HSE06 predicts that Ta3Sc3O2Se10 [P-1, no. 2] has a theoretical minimum direct band gap of 1.09 eV and a theoretical band gap including spin-orbit coupling of 0.91 eV.

r2SCAN+rVV10 gives PbLa4I5 [C2/m] a volume of 39.8 Å3/atom.

r2SCAN, from the optical spectrum predicts that HfAcO3 [Pm-3m, no. 221] has a Drude plasma energy ħω_p of 4.91 eV.

DD-r2SCANH with spin-orbit coupling predicts that defect chalcopyrite Ga2CdTe4 has a theoretical bandgap energy of 1.88 eV.